{"compound": "TaIrSi", "space_group": "F-43m", "system": "-1.5% uniaxial strain along [111]", "method": "HSE06 hybrid DFT", "theoretical band-gap energy [eV]": 1.43}
{"compound": "orthorhombic InMo3", "space_group": "Cmmm", "system": "on the lattice of Nb3In", "method": "DFT (PBEsol)", "theoretical band-gap energy [eV]": 0.00}